First-principles data

* GeSSe, two-dimensional crystal, +0.8% biaxial strain in its plane: DFT-PBEsol minimum first-shell distance around S 2.443 Å, distance from sulfur to the furthest atom in its first coordination sphere 2.443 Å
* monoclinic magnesium zinc sulfide MgZn3S4 (Pm, no. 6): DFT-PBEsol minimum first-shell distance around S 2.302 Å, distance from sulfur to the furthest atom in its first coordination sphere 2.441 Å
* ZrSnS4 (P2/m): PBE+D3(BJ) minimum first-shell distance around S 2.555 Å, distance from sulfur to the furthest atom in its first coordination sphere 2.638 Å
* monoclinic Cd3STe2 (Cm, no. 8): DFT-r2SCAN minimum first-shell distance around S 2.555 Å, distance from sulfur to the furthest atom in its first coordination sphere 2.634 Å
* trigonal In2GaSeS3 (P3m1, no. 156), +4.5% uniaxial strain along [11-20]: r2SCAN+D3(BJ) (remark: doubtful) minimum first-shell distance around S 2.320 Å
* monoclinic SnSSe (Cm, no. 8): PBE+D3(BJ) minimum first-shell distance around S 2.597 Å, distance from sulfur to the furthest atom in its first coordination sphere 2.617 Å
* monoclinic Zn2Si2S3Te3 (C2/m, no. 12): DFT-PBE minimum first-shell distance around S 2.202 Å, distance from sulfur to the furthest atom in its first coordination sphere 2.720 Å
* Bi3SbS2Te4 (Cm): DFT (LDA) minimum first-shell distance around S 2.589 Å, distance from sulfur to the furthest atom in its first coordination sphere 3.175 Å